Simulation summary

interstitial H in amorphous InGaZnO4 of low density (4.75 g/cm³), 168-atom sample no. 2; HSE06 + transition-state theory with r2SCAN prefactors (remark: a learned potential made the glass; the activation energy is too high, to judge by measurements); log D (base 10, D in cm²/s) at 100 °C with EF pinned at the CBM and trapping in the -1 charge state: -23.4
V diffusion along the Σ7 (21-30)[0001] symmetric tilt grain boundary in hcp Ru; RPBE (remark: the same calculation in r2SCAN missed its lab check); activation enthalpy of diffusion in the [0001] direction, including any defect formation enthalpy: 2.10 eV; activation enthalpy of diffusion in the [4-510] direction, including any defect formation enthalpy: 3.28 eV